Calculated properties

DFT-LDA gives K5NaS3 (space group P-62m) a formation energy from the elements of -1.00 eV atom⁻¹.